DFT results

clean surface of amorphous HfO2, reaction Hf(acac)2* + Hacac(g) → Hf(acac)3* + H* (on O) at a top Hf atom (originally bonded to 5 O), 1.19 nm² slab cell by RPBE//r2SCAN+rVV10 (remark: not checked against measurements; a state may be metastable; crowded by its periodic images; one patch of a glass that a learned potential made) -> reaction energy of the ligand's uptake -0.45 eV
β-ZrF4(100), reaction ZrBr3* + F* + SiBr4(g) → ZrBr4* + SiFBr3(g) at a top Zr atom (originally bonded to 6 F), 1.54 nm² cell by ωB97M-V//r2SCAN+rVV10 (remark: not checked against measurements; a state may be metastable) -> reaction energy of the ligand's uptake 0.47 eV
amorphous AlF3, reaction Al(acac)2* + F* + Sn(acac)2(g) → Al(acac)3* + SnF(acac)(g) at a top Al atom (originally bonded to 5 F), 1.39 nm² cell by HSE06-D3(BJ)//r2SCAN+rVV10 (remark: not checked against measurements; a state may be metastable; crowded by its periodic images; one site of one small amorphous model) -> reaction energy of the ligand's uptake 0.43 eV
5-fold site on the ScF3(100) surface, reaction Sc(Me2amd)* + F* + H(Me2amd)(g) → Sc(Me2amd)2* + HF(g) (Me2amd = N,N'-dimethylacetamidinate) at a top Sc atom (originally bonded to 5 F), 1.62 nm² slab cell by rev-vdW-DF2//r2SCAN+rVV10 (remark: not checked against measurements; a state may be metastable; crowded by its periodic images) -> reaction energy of the ligand's uptake 1.49 eV
NiCl2(10-14) slab, reaction Ni* + pyridine(g) → Ni(py)* (py = pyridine) at a top Ni atom (originally bonded to 5 Cl), 1.44 nm² slab cell by HSE06-D3(BJ)//r2SCAN+rVV10 (remark: not checked against measurements) -> reaction energy of the ligand's uptake -1.35 eV
amorphous Al2O3 with 7.2 F per nm², reaction Al* + F* + H(Me2amd)(g) → Al(Me2amd)* + HF(g) (Me2amd = N,N'-dimethylacetamidinate) at a top Al atom (originally bonded to 2 O and 2 F), 1.11 nm² cell by r2SCAN+rVV10 (remark: not checked against measurements; one patch of a glass that a learned potential made; the surface is metastable, as it has a lower form) -> reaction energy of the ligand's uptake -0.25 eV
F-terminated bixbyite In2O3(111) (3.4 F nm⁻²), reaction InI* + F* + HI(g) → InI2* + HF(g) at a top In atom (originally bonded to 3 O and 3 F), 1.78 nm² slab cell by r2SCAN+rVV10 (remark: not checked against measurements; a state may be metastable) -> reaction energy of the ligand's uptake -0.37 eV
fluorinated β-Ga2O3(010), with 11.6 F per nm², reaction Ga* + F* + Hacnac(g) → Ga(acnac)* + HF(g) (acnac = 4-iminopent-2-en-2-olate) at a top Ga atom (originally bonded to 3 F and 2 O), 1.37 nm² cell by ωB97M-V//r2SCAN+rVV10 (remark: not checked against measurements; the surface is metastable, as it has a lower form) -> reaction energy of the ligand's uptake -1.40 eV
MnCl2(10-14) slab, reaction Mn(CH3)* + Cl* + CH4(g) → Mn(CH3)2* + HCl(g) at a top Mn atom (originally bonded to 5 Cl), 1.58 nm² slab cell by RPBE//r2SCAN+rVV10 (remark: not checked against measurements; a state may be metastable) -> reaction energy of the ligand's uptake 2.54 eV
fluorinated wurtzite ZnO(10-10), with 11.9 F per nm², reaction Zn(hfac)* + F* + Hhfac(g) → Zn(hfac)2* + HF(g) at a top Zn atom (originally bonded to 4 F and 1 O), 1.34 nm² cell by HSE06-D3(BJ)//r2SCAN+rVV10 (remark: not checked against measurements; the surface is metastable, as it has a lower form) -> reaction energy of the ligand's uptake -0.47 eV
CoCl2(10-14) slab, reaction Co* + CH3CN(g) → Co(CH3CN)* at a top Co atom (originally bonded to 5 Cl), 1.49 nm² slab cell by HSE06-D3(BJ)//r2SCAN+rVV10 (remark: not checked against measurements) -> reaction energy of the ligand's uptake -0.77 eV
fluorinated rutile SnO2(110), with 9.3 F per nm², reaction SnH* + F* + SiH4(g) → SnH2* + SiH3F(g) at a top Sn atom (originally bonded to 5 O and 1 F), 1.29 nm² cell by ωB97M-V//r2SCAN+rVV10 (remark: not checked against measurements; a state may be metastable; sensitive to the slab's thickness) -> reaction energy of the ligand's uptake 1.47 eV
InF3(01-12), reaction In* + F* + Hhfac(g) → In(hfac)* + HF(g) at a top In atom (originally bonded to 6 F), 1.17 nm² cell by r2SCAN+rVV10 (remark: not checked against measurements) -> reaction energy of the ligand's uptake -0.40 eV
HfF4(100) with one added HfF4 unit, reaction Hf* + F* + SiI4(g) → HfI* + SiFI3(g) at the added Hf atom (originally bonded to 6 F), 1.52 nm² cell by HSE06-D3(BJ)//r2SCAN+rVV10 (remark: not checked against measurements) -> reaction energy of the ligand's uptake -0.25 eV
SrF2(111) slab, reaction Sr(CH3)* + F* + Al(CH3)3(g) → Sr(CH3)2* + AlF(CH3)2(g) at a top Sr atom (originally bonded to 7 F), 1.29 nm² slab cell by ωB97M-V//r2SCAN+rVV10 (remark: not checked against measurements) -> reaction energy of the ligand's uptake 1.03 eV
β-ZrF4(100) with one added ZrF4 unit, reaction Zr* + pyridine(g) → Zr(py)* (py = pyridine) at the added Zr atom (originally bonded to 6 F), 1.54 nm² cell by RPBE//r2SCAN+rVV10 (remark: not checked against measurements) -> reaction energy of the ligand's uptake -1.05 eV
F-terminated bixbyite Y2O3(111) (3.1 F nm⁻²), reaction YCl2* + F* + HCl(g) → YCl3* + HF(g) at a top Y atom (originally bonded to 3 O and 3 F), 1.94 nm² slab cell by r2SCAN+rVV10 (remark: not checked against measurements; a state may be metastable) -> reaction energy of the ligand's uptake 0.11 eV
bare r-TiO2(110) (r = rutile), reaction Ti(HCOO)2* + HCOOH(g) → Ti(HCOO)3* + H* (on O) at a top Ti atom (originally bonded to 5 O), 1.15 nm² slab cell by r2SCAN+rVV10 (remark: not checked against measurements; a state may be metastable; sensitive to the slab's thickness) -> reaction energy of the ligand's uptake -0.69 eV
MgF2(110), reaction MgCl* + F* + HCl(g) → MgCl2* + HF(g) at a top Mg atom (originally bonded to 5 F), 1.58 nm² cell by HSE06-D3(BJ)//r2SCAN+rVV10 (remark: not checked against measurements; a state may be metastable) -> reaction energy of the ligand's uptake 0.16 eV
α-cristobalite SiO2(101) with an F coverage of 4.9 nm⁻², reaction Si* + F* + Hhfac(g) → Si(hfac)* + HF(g) at a top Si atom (originally bonded to 3 O and 1 F), 1.63 nm² slab cell by rev-vdW-DF2//r2SCAN+rVV10 (remark: not checked against measurements) -> reaction energy of the ligand's uptake 0.71 eV
CaF2(111) slab, reaction Ca* + F* + SiCl4(g) → CaCl* + SiFCl3(g) at a top Ca atom (originally bonded to 7 F), 1.52 nm² slab cell by rev-vdW-DF2//r2SCAN+rVV10 (remark: not checked against measurements) -> reaction energy of the ligand's uptake -0.59 eV
LaF3(0001) slab, reaction La* + F* + SiCl4(g) → LaCl* + SiFCl3(g) at a top La atom (originally bonded to 9 F), 1.33 nm² slab cell by r2SCAN+rVV10 (remark: not checked against measurements) -> reaction energy of the ligand's uptake -0.70 eV
5-fold site on the GaF3(01-12) surface, reaction GaCl2* + F* + SiCl4(g) → GaCl3* + SiFCl3(g) at a top Ga atom (originally bonded to 5 F), 2.01 nm² slab cell by r2SCAN+rVV10 (remark: not checked against measurements; a state may be metastable) -> reaction energy of the ligand's uptake 0.20 eV